First-principles data

AlGaSSe2 [R3m] was studied in HSE06+D3 (remark: without LO-TO splitting), where its highest-frequency Γ mode without LO–TO splitting equals 423 cm⁻¹.

Within r²SCAN, the Au-Cu-In compound AuCuIn4 [P4/mmm, tetragonal] (+1% (110) biaxial strain) is found to have a N(E) within ~0.2 eV of EF of 0.327 states/eV per atom, a strain-induced change in total energy of 1.387 meV/atom and a ⟨σ∥⟩ (tension positive) of 1.077 GPa.

TiSiC2 [P3m1, trigonal] was studied in LDA, where its directionally averaged hole effective mass (harmonic mean) equals 0.296 m0, its G_VRH equals 78.86 GPa, its Hill Young's modulus EH equals 207.4 GPa, its elastic modulus C11 equals 359.8 GPa and its elastic modulus C12 equals 139.6 GPa.

BaIrNiAg [R3m] was studied in r²SCAN, where its intrinsic resistivity at 300 K equals 19.9 micro-ohm cm.

the Nb-Ru-Ni-Al compound NbRuNiAl [I-4m2, tetragonal] (external pressure of 6 GPa) was studied in PET-OMat-S (machine-learned potential), where its atomic volume equals 13.9 Å³/atom.

europium silicide (EuSi2) [I4/mmm, tetragonal] was studied in HSE12s, where its computed band gap equals 0.00 eV.

Within HSE12s+SOC, tin sulfide (Sn3S) [R-3c, rhombohedral] is found to have a computed band gap of 0.00 eV.

Within LDA, cesium scandium bismuth telluride (Cs2ScBiTe4) [P2/m, monoclinic] (remark: doubtful) is found to have an electron effective mass of 0.69 m0.

Within PET-OMat-S (machine-learned potential), NiSiP2 [P-4m2, tetragonal] is found to have an atomic volume of 17.0 Å³/atom.

Within r2SCAN+D3(BJ), rubidium sodium lithium hydride (Rb2Na3LiH6) [C2, monoclinic] is found to have a formation enthalpy of -0.31 eV/atom.

Within PBE0, Al2CaSrSi2O8F2 [C2, monoclinic] (-2.25% (010) biaxial strain) is found to have a computed band gap of 8.10 eV.

Within SevenNet-l3i5 (machine-learned potential), InScK2I4Br2 [P-1, triclinic] is found to have a bulk modulus B0 of 10 GPa.

Hf3S4Se2 [Cm, monoclinic] was studied in LDA, where its directionally averaged hole effective mass (harmonic mean) equals 0.487 m0.

scandium indium aluminum nitride (Sc3InAlN5) [Imm2, orthorhombic] was studied in r²SCAN, where its atomic volume equals 11.1 Å³/atom.

Ca3Al2As4 [C2/c] (+2.4% biaxial strain in the (010) plane) was studied in HSE06, where its computed band gap equals 1.80 eV.

KBaBiI6 [P312] was studied in HSE06, where its computed smallest valence-to-conduction band gap at the same k-point equals 3.783 eV.